Crystal	Space group	System	Method	Remark	d_min(Hf–Ge), q = +2 [Å]	off-centre displacement of the Hf atom at charge +2 [Å]
zinc-blende GeSi	F-43m, #216	Hf-on-Si substitution	DD-RSH-CAM	this charge state isn't settled	2.59	1.89